Calculated properties

* V2W6Al in C2/m: r²SCAN Bader partial charge averaged over V sites 0.78 e, Bader partial charge averaged over W sites -0.46 e, Bader partial charge averaged over Al sites 1.21 e
* RbK3Pd2P2 in Pm: HSE06 calculated E_gap 0.0 eV
* Zr5Co2In4 in Pbam: r²SCAN worst-axis resistivity scaling figure of merit ρ_0 × λ 168 ×10⁻¹⁶ Ω m²
* WRh3 in Pmmn: r²SCAN CIELAB lightness 84, colour parameter a* -1, yellowness (b*) -3, CIELAB chroma 3